Calculated properties

At the r2SCAN level, HfNb₂Co₉ (R-3m) shows an average Bader volume per Hf atom of 13.6 Å3, an average Bader volume per Nb atom of 14.3 Å3 and an average Bader volume per Co atom of 12.3 Å3.